DFT results

iron arsenide, (001)-cut slab, t ≈ 9 Å, outermost As atoms replaced with Sb | DFT-PBEsol | mean distance to the nearest neighbour: 2.363 Å | height between the outermost atoms: 9.071 Å | distance from a replaced site to the nearest atom of the rest of the film: 2.631 Å
Hf$_{3}$ZrMn$_{2}$GaSb$_{2}$ [No. 38] | DFT-HSE06 (remark: not the ground state) | theoretical band gap: 0.00 eV
BeAg2SnSe4 [I-42m] | HSE12 | theoretical widest gap near the Fermi level: 1.044 eV | theoretical gap between filled and empty levels: 1.044 eV
TaNi$_{2}$Al [No. 225], (110) slab, 6.3-Å-thick slab | DFT (LDA) (remark: doubtful: it includes the strain energy of another functional's geometry) | surface energy: 2.41 J/m²
Pd2BiO4 [P-1], Sn substituting for Bi, 1 in 4 | v2-sregTM | density of states within about 0.4 eV of the Fermi level: 0.211 states/eV per atom
GeRhTe$_{3}$ [No. 148], atomically thin sheet, thickness of 2 layers | rMS-RPBEl | ionization potential: 4.72 eV
Pt$_{5}$Pd$_{2}$Zn [No. 12], neutral Zn vacancy (VZn), 32 atoms per supercell, pure elements as reference | r²SCAN+SOC (remark: doubtful: it includes the strain energy of another functional's geometry) | formation energy: 2.14 eV
Ca$_{2}$In$_{3}$ [No. 43], (100) slab, 10.8-Å-thick slab | DFT-HSE06 | work function: 3.36 eV